DFT results

formula  symmetry  theory  remark  ΔE_mix vs. Imm2 PbBiFeTiO6 and Imm2 PbBiFeZrO6 [meV per atom]
ordered PbBiFeZr0.5Ti0.5O6  C2  DFT-PBEsol  not the ground state; doubtful: the cell and its end members may not have kept one structure  -0.951